DFT results

With B3LYP-D4/C-PCM with no outer waters, we obtain for aqueous-phase [Cd(SO$_4$)(OH)(H$_2$O)$_3$]− (distorted trigonal bipyramidal, singlet, ligand bound by 1 sulfuryl O; ligand, in any protonation state: sulfate) a Cd–sulfuryl O bond length of 2.329 Å, a Cd–O(hydroxide) bond distance of 2.120 Å, a shortest Cd–OH2 bond length of 2.325 Å and a longest Cd–OH2 bond length of 2.418 Å.